HSE run on trigonal MgPd₃Co₂ (space group #164) (remark: without LO-TO splitting) finished: top optical phonon = 285 cm⁻¹